First-principles data

Hf2TaV3C4 (P-3m1, no. 164)
functional: r2SCAN
formation energy: -0.55 eV per atom